Computed values

Calculations on the gas-phase reaction Al(CH3CH(CH3)O)(CH3)2 + cyclo[NHSiH2NHSiH2] → Al(cyclo[NSiH2NHSiH2])(CH3)2 + CH3CH(CH3)OH (second reactant: a molecular model of a silazane ring of two Si; surface modeled: silicon nitride) with PW6B95-D3(BJ)//ωB97X-D3(BJ) (remark: not checked against measurements; a structure keeps a stray imaginary mode) yield a reaction enthalpy at 298 K of 23.3 kJ/mol.
With PBE0-D3(BJ)//ωB97X-D3(BJ), we obtain for the vapor-phase oxidative addition (OA) step IrCl(CO)2 + HCl → IrHCl2(CO)2 (remark: the same calculation in ωB97M-V missed its lab check on transition metals' reaction enthalpies) a reaction enthalpy at 298 K of -93.5 kJ/mol.
With ωB97M(2)//PBE0-D3(BJ), we obtain for the gas-phase reaction Al(CH3CH(CH2)CH3)2Cp → Al(CH3CH(CH2)CH3)Cp + CH3CH(CH2)CH3 (remark: not checked against measurements) a reaction enthalpy at 298 K of 314.6 kJ/mol.
Calculations on the gas-phase reaction RuO4 → RuO3 + O with optB88-vdW//PBE0-D3(BJ) (remark: not checked against measurements) yield a reaction enthalpy at 298 K of 472.4 kJ/mol.